Simulation summary

## pristine (010) facet of Pnma NiSi (smallest lattice constant b), surface Ni atom (bonded to 4 Si, and to 2 C of the adsorbate; 0.2 Å above the adsorbate-free surface's top heavy atom) beside intact adsorbed CoCp(CO)2, areal coverage of 0.89 per square nanometer
r2SCAN ΔSCF on r2SCAN+rVV10 geometries results
remark: its lab check passed, but had no case like this; the thin slab distorts; the surface is metastable, as it has a lower form; partly dissociated, with a bond stretched by over 18%
ΔE_B(Ni 2p3/2) relative to the substrate line: -0.58 eV
final-state term of ΔE_B(Ni 2p3/2) relative to the substrate peak: -0.01 eV

## bare Ni(111), surface Ni atom (bonded to 9 Ni, and to O of the adsorbate; level with the adsorbate-free surface's top heavy atom; one of 3 alike) beside reacted MoO2Cl2 (split into ClMoO2 (on Ni) and Cl (on Ni)), coverage 1.20 per nm²
PBEsol ΔSCF on r2SCAN+rVV10 geometries results
remark: its lab check passed, but had no case like this; other products may be lower; about the mean of a spin-split line
ΔE_B(Ni 2p3/2) relative to the substrate line: -0.17 eV

## 0.25 ML O(hcp)/Ru(0001)-(2×2), Ni atom (bonded to 4 C, and to 3 Ru of the surface) of intact adsorbed NiCp2, areal coverage of 0.99 per square nanometer
r2SCAN ΔSCF on r2SCAN+rVV10 geometries results
remark: not checked against measurements; partly dissociated, with a bond stretched by over 18%; less sure for a transition metal in a compound
XPS chemical shift of Ni 2p3/2 vs. Ni bonded to 4 C in Ni(CO)₄(g) (adsorbate-free surface work function added): -4.84 eV
Ni 2p3/2 binding-energy shift excluding final-state relaxation, with the pre-adsorption surface work function added (reference: Ni bonded to 4 C in gas-phase Ni(CO)₄): -1.93 eV
final-state (FS) term of the Ni 2p3/2 CLS (ref. Ni bound to 4 C in Ni(CO)₄ gas, adsorbate-free surface WF added): -2.91 eV